TaMo2 (P63/mmc) by MACE-MPA-0 (machine-learned potential) (remark: without LO-TO splitting) => top zone-centre optical mode 223 cm-1